DFT results

Q: What does r²SCAN give for substitutional Au at the Σ5(210)[001] symmetric tilt grain boundary in fcc Cu (one Au atom per 0.14 nm² of boundary, pulled along its normal at 0 K with the lateral lattice held, 30-site bicrystal 3.6 Å across at its narrowest with boundaries 12 Å apart, strain counted from the clean bicrystal's length)?
A: The distance between the Au-Cu neighbours that the load stretches most (at the highest stress) is 3.50 Å, the largest free-volume sphere radius at peak stress, measured to the nearest nucleus is 2.3 Å and the maximum relative lateral slip of neighbor atoms at the stress maximum is 0.1 Å.